DFT results

r2SCAN gives Pd9Ga2Bi (P4/mmm) a perceptual lightness L* of 85, an a* of 0.00, a CIELAB b* of 1 and a chroma (C*ab) of 1.
r2SCAN gives Nb2CuSn (P4/mmm) a perceptual lightness L* of 76, an a* of 0.00, a CIELAB b* of 0.00 and a chroma (C*ab) of 0.00.
r2SCAN+rVV10 predicts that Sr4YSe5 (I4/m) has a perceptual lightness L* of 40, an a* of -2, a CIELAB b* of -10 and a chroma (C*ab) of 10.
r2SCAN gives La2Pd2Cu3 (C2/m) a perceptual lightness L* of 77, an a* of 3, a CIELAB b* of 6 and a chroma (C*ab) of 7.